Calculated properties

Task: estimate the r2SCAN result for In₂Ga₄N₂SbAs₃ (space group P1).
Answer: highest zone-centre vibration of the computed cell 600.0 cm⁻¹ and energy of mixing from Ga2InNSb2 and Ga2InNAs2 in the Imm2 structure 15.12 meV/atom